DFT results

[hybrid DFT (HSE06)] scandium zirconium chloride (Sc2ZrCl4) (No. 8): theoretical smallest valence-to-conduction band separation at the same k-point = 1.02 eV
[DFT (r2SCAN)] Si2BON3 (No. 167): formation energy = -1.66 eV atom⁻¹
[hybrid DFT (HSE06)] lead copper oxide (PbCuO2) (No. 74): largest local moment = 0.70 μ_B, magnetization = 0.00 T, energy of the lowest non-ferromagnetic order relative to the ferromagnetic state = -42 meV per magnetic atom
[DFT (r2SCAN)] lanthanum aluminum molybdenum oxide (La2AlMoO6) (No. 14): largest local moment = 1.54 μ_B, magnetization = 0.29 T
[r2SCAN+rVV10] MgAuScS3 (R3m): ρ = 4.75 g/cm³, formation energy ΔEcp relative to the most competing phases = 65 meV atom⁻¹, cohesive energy of the solid = 4.62 eV atom⁻¹
[r2SCAN+rVV10] indium niobium molybdenum sulfide (InNbMo2S6) (No. 189): ρ = 4.57 g/cm³, formation energy ΔEcp relative to the most competing phases = 14 meV atom⁻¹, cohesive energy of the solid = 4.99 eV atom⁻¹
[DFT (r2SCAN)] GdYCo4B4 (P4/mmm): total magnetic moment per atom = 0.00 μ_B/atom
[hybrid DFT (HSE06)] Li6Mg3Si2 (Pmm2): ρ = 1.42 g/cm³, formation energy ΔEcp relative to the most competing phases = 69 meV atom⁻¹
[DD-r2SCANH with spin-orbit coupling] lithium gold fluoride (Li2AuF5) (No. 140): theoretical bandgap = 6.75 eV
[DFT-PBE] Y3Mg2Ga3 (P63/mcm): formation energy = -0.42 eV atom⁻¹
[hybrid DFT (HSE06)] CuInTe2 (I-42d): theoretical smallest valence-to-conduction band separation at the same k-point = 1.02 eV [expt.: band gap = 0.97 eV (chalcopyrite, single crystal, 1.1e+17 carriers per cm³, 300 K, n-type, annealed in In, optical absorption)]
[hybrid DFT (HSE06)] Zn2P2S6 (No. 12): theoretical smallest valence-to-conduction band separation at the same k-point = 3.57 eV
[r2SCAN+U] LiMoF4 (P21/c): max. AM spin splitting = 0.07 eV, average altermagnetic (AM) splitting of opposite-spin bands = 0.017 eV, stabilization energy of the best altermagnetic state over the best non-altermagnetic state = 0.1 meV per magnetic atom
[DFT-PBEsol] neptunium nickel boride (NpNiB4) (No. 55) (remark: the magnetic order is undecided): largest local moment = 2.44 μ_B, magnetization = 0.59 T, absolute DOS spin polarization at EF = 20 %
[r2SCAN+U] SrLaCoTiO6 (No. 148): total magnetic moment per atom = 0.00 μ_B/atom
[DFT (r2SCAN)] CaFe4Al8 (I4/mmm): total magnetic moment per atom = 0.61 μ_B/atom